Pt (platinum) (Fm-3m, cubic), freestanding 0.68-nm-thick (111)-oriented thin film, 3 atomic planes, ordered array of 7.5 Cl adatoms per nm² on the upper surface; r²SCAN on rescaled PBEsol geometries (remark: not checked against measurements; the adsorbed atoms are so close that they probably repel and overlap); adsorption energy per Cl atom relative to ½ Cl2 (negative = bound, no ZPE): -1.04 eV